Computed values

Q: What does r2SCAN give for LuAu<sub>3</sub> (space group I4/mmm, tetragonal)?
A: The magnetization M is 0.00 μB/atom.

Task: estimate the Boltzmann equation in PET-OMat, on a structure that the potential relaxed and DFT didn't result for SrCeO3 (space group Pnma) (temperature: 300).
Answer: MLIP-BTE ⟨κ<sub>lat</sub>⟩ at 300 K 2.04 W/(m·K), largest eigenvalue of the κ<sub>l</sub> tensor at 300 K (MLIP + BTE) 2.25 W/(m·K), LTC in the most thermally resistive direction at 300 K from the phonon Boltzmann equation with MLIP force constants 1.76 W/(m·K), ratio of largest to smallest principal lattice thermal conductivity at 300 K from the phonon Boltzmann equation with a machine-learnt potential 1.28, average lattice thermal conductivity without isotope scattering at 300 K from the Boltzmann transport equation with a machine-learned interatomic potential 2.04 W/(m·K) and average fractional linewidth Γ/ω at T = 300 K from the phonon BTE with an ML potential 5.4 %